Computed values

isolated Li atom on substrate-free 1T-ZrS2 single layer with a cross-layer S vacancy pair on nearest-neighbour top and bottom sites
functional: HSE06+rVV10 on r²SCAN+rVV10 geometries
remark: the same calculation in r2SCAN+rVV10 missed its lab check; the empty opening is metastable
energy relative to the free atom (at the transition state for passing through): -1.17 eV
energy relative to an adatom on the pristine sheet (at the transition state for passing through): 1.78 eV

loss of one B atom from adsorbed BBB to the Al/Rh-terminated RhAl(110) surface, leaving B2* and B*
functional: optB88-vdW//rev-vdW-DF2
remark: the same calculation in rev-vdW-DF2 missed its lab check; the barrier may be too low, as DFT didn't follow the whole path
activation barrier from the adsorbed reactant: 1.26 eV

gaseous Co(dmae)3, dmae: 2-dimethylaminoethoxo
functional: ωB97M(2)//PBE0-D3(BJ)
remark: a ground state's spin is unsure
energy of the quintet relative to the triplet: 37.8 kJ/mol
energy of the broken-symmetry singlet relative to the triplet: 9.9 kJ/mol

hydroxylated α-Al2O3(0001), with 15.3 bridging OH per nm², band of the bend of OH bonded to two Al (the 3rd highest in wavenumber of 4 such; 2 modes per cell) at the reacting site before the step O-H* + O-MoF5* → (O)2MoF4* + HF (earlier: MoF6 binds at O-H and loses F as HF), 1.4 nm² cell
functional: GGA-PBEsol
remark: such values missed their lab check in r2SCAN+rVV10; less sure, as it couples to atoms that were held
harmonic wavenumber (intensity-weighted mean): 766 cm-1

gas-phase dissociation Mg(NMe2)2 → Mg(NMe2) + NMe2
functional: r²SCAN-D4//ωB97X-D3(BJ)
remark: not checked against measurements
bond dissociation energy at 0 K: 2.54 eV

BAs [F-43m], antiphase boundary on (110), after sliding sideways from the ideal structure, with 10×10²⁰ free electrons per cm³
functional: LDA on r²SCAN geometries
remark: not checked against measurements
fault energy: 225 mJ/m²

aqueous conversion of [Cu(C4H4O6)(H2O)3] (octahedral, doublet, ligand bound by 1 alcohol OH and 2 carboxyl O, protonated at alcohol O and coordinated alcohol O) to [Cu(C4H4O6)(H2O)2] (square pyramidal, doublet, ligand bound by 1 alcohol OH and 2 carboxyl O, protonated at alcohol O and coordinated alcohol O), balanced by liquid water; ligand, in any protonation state: L-tartrate
functional: PBE0-D3(BJ)/SMD//B3LYP-D4 with no outer waters
remark: not checked against measurements
standard Gibbs energy change at 25 °C: 1.0 kJ/mol

monoclinic HfO2 [P21/c], yttrium–carbon complex (Y_{Hf}–C_{O}), charge +3, at a 3-fold site of O, C1 symmetry, local vibrational mode: the highest of 2, mainly a stretch of O-C
functional: r²SCAN
remark: its lab check passed, but had no case like this
isotope shift of the harmonic wavenumber (¹³C in place of ¹²C at the defect's C): -36.3 cm-1
isotope shift of the harmonic wavenumber (¹⁸O in place of ¹⁶O at an O 1.29 Å from the defect's C): -18.9 cm-1

vacuum-separated ZrO2 (100) slab containing 5 cation layers and constructed from the monoclinic structure (space group P21/c), bare
functional: PBEsol on r²SCAN+rVV10 geometries
remark: not checked against measurements
surface energy (mean of both faces): 1.83 J/m²
energy relative to the bulk monoclinic (P21/c) phase: 633.0 meV per cation
magnitude of the difference between its faces' vacuum levels: 0.23 eV

hydroxylated wurtzite ZnO(0001) with a bridging OH density of 5.6 × 10¹⁴ cm⁻², C atom (in C5H7O2; bonded to O and 2 C; one of 2 alike) of reacted acetylacetone (enol) (split into C5H7O2 (on Zn) and H (on O)), coverage 0.92 per nm²
functional: r²SCAN ΔSCF on r²SCAN+rVV10 geometries
remark: not checked against measurements; the slab has an unscreened polarization field; other products may be lower
initial-state part of the C 1s shift (relative to C bonded to O and 2 C in gaseous Hacac, 1.25, 1.43 and 1.50 Å from its heavy neighbours): -0.75 eV

a single Mo adatom on Mo(110) with Ti in a quarter of its top layer
functional: r²SCAN+rVV10
remark: the added element's arrangement is assumed
distance to the nearest Mo atom (at its lowest site): 2.41 Å
height above the clean surface's outermost atom (at its lowest site): 1.72 Å
Bader charge (at its lowest site): -0.22 e
magnitude of its Hirshfeld spin moment (at its lowest site): 0.00 μB

amorphous HfO2/amorphous InGaZn4O7 heterostructure, model's 11 O atoms bonded to two Hf and one Zn in the amorphous HfO2 in a stack
functional: PBEsol on HSE06 geometries
remark: atoms' shifts narrowly missed their lab check; one small model of the interface; includes this model's interface dipole
mean initial-state O 1s binding-energy shift (relative to the mean line inside the amorphous InGaZn4O7): -0.84 eV
lowest initial-state O 1s binding-energy shift (relative to the mean line inside the amorphous InGaZn4O7): -1.52 eV
highest initial-state O 1s binding-energy shift (relative to the mean line inside the amorphous InGaZn4O7): -0.47 eV

CoSi2(111) (bare, Si-Co-Si termination), C atom (bonded to N and 3 C; C-N 1.49 Å, C-C 1.53 Å) of intact adsorbed SiH2(NHtBu)2, coverage 0.91 per nm²
functional: r²SCAN+rVV10
remark: at best metastable, as a reacted form is lower
height above the adsorbate-free surface's top heavy atom: 4.0 Å

the gas-phase dissociation MoF5(NHtBu)⁻ → MoF5⁻ + NHtBu
functional: ωB97M-V//ωB97X-D3(BJ)
remark: not checked against measurements
dissociation energy at 0 K: 2.30 eV

InGaZnO4 [P2/m], zinc–magnesium complex (Zn_{Ga}–Mg_{Zn}), Ga and Zn ordered in rows, charge -1, atom: Mg with 5 O at 1.94 to 2.12 Å, part of the defect
functional: HSE06 ΔSCF on r²SCAN geometries
remark: such values missed their lab check, which had only other elements; the frozen core may make Mg's shifts 10 to 20% too large
core-level Mg 2p binding-energy shift (relative to Mg on Zn's site at charge 0): -0.57 eV

amorphous phase of In-Ga-Zn-O with 5:1:6 cation stoichiometry, O atom (bonded to 2 In, 1 Ga and 1 Zn at 1.92 to 2.25 Å), defect-free, quenched sample 2
functional: r²SCAN with semicore states
remark: such values missed their lab check; a learned potential made the glass; the sign means little, as η is near 1
quadrupole coupling C_Q of ¹⁷O: 2.86 MHz

an isolated pair of neutral Kr and Bi atoms, lowest electronic state found, head-on collision, by centre-of-mass energy
functional: scalar-relativistic CCSD(T)
remark: not checked against measurements; lacks spin-orbit coupling, which matters here
distance of closest approach (at 1 eV): 2.833 Å
distance of closest approach (at 3 eV): 2.360 Å
distance of closest approach (at 10 eV): 1.933 Å
distance of closest approach (at 30 eV): 1.605 Å
distance of closest approach (at 100 eV): 1.264 Å

gas-phase dissociation SnF4(OMe2) → SnF4 + Me2O
functional: B2GP-PLYP-D3(BJ)//ωB97X-D3(BJ)
remark: not checked against measurements
bond dissociation energy at 0 K: 0.94 eV

missing O atom with 2 F atoms added, near the boundary of amorphous Al2O3 on amorphous InGaZn4O7, 0.1 Å into the amorphous Al2O3 from interface 1
functional: HSE
remark: one site in one model
net spin moment (charge state 0): 0.00 μB

CH3CH* → CH2CH* + H* on Cu(111)
functional: r²SCAN+rVV10//rev-vdW-DF2
remark: the same calculation in rev-vdW-DF2 missed its lab check
activation barrier from the adsorbed reactant: 0.74 eV

gaseous Al(OiPr)3, name: triisopropoxoaluminium
functional: ωB97M-V without VV10//ωB97X-D3(BJ)
dipole moment: 0.01 D

gas-phase dissociative ionization e⁻ + TiCl2(OMe)2 → TiCl(OMe)2 + Cl⁺ + 2 e⁻
functional: r²SCAN-D4//ωB97X-D3(BJ)
remark: not checked against measurements
thermochemical threshold energy at 0 K: 17.45 eV

gaseous RuClBr3, name: tribromochlororuthenium
functional: ωB97X-D3(BJ)
Hirshfeld charge on the Ru atom: 0.41 e
Hirshfeld charge on the Cl atom: -0.13 e
Hirshfeld charge on each Br atom: -0.09 e

cubic BN, native nitrogen interstitial, charge 0, spin 1/2, about D2 symmetry, nucleus: N with 1 N at 1.27 Å and 2 B at 1.44 Å, part of the defect and with the most spin, mean of 2 alike
functional: PBEsol on HSE06 geometries
isotropic ¹⁴N hyperfine coupling a: 5.66 MHz
axial ¹⁴N hyperfine coupling b (A∥ = a + 2b): 21.3 MHz
quadrupole coupling eQVzz/h of ¹⁴N: -4.06 MHz
net spin on the atom (in its Voronoi cell): 0.347 electrons